Computed values

transition-state theory on HSE06-D3(BJ)//r2SCAN+rVV10 predicts that WCl5 adsorbed on a full inhibitor layer of acetylacetone (enol) (bound by Hacac + OH* → C5H7O2* + H2O; 3.6 per nm²) on amorphous Al2O3 with 7.2 OH per nm² (1.11 nm² cell, gas at 10 Pa) (remark: not checked against measurements; one patch of a glass that a learned potential made; the slab has a lower form; with estimated vibrations) has a log10 of the equilibrium fractional coverage by the intact molecule, ignoring reactions (400 °C) of -8.2.